TiCo₃O₆ (space group R3, #146) by r²SCAN+U => maximum local magnetic moment 2.52 Bohr magnetons, saturation magnetization 0.83 T, energy change from FM to the most stable non-FM ordering 8 meV per magnetic atom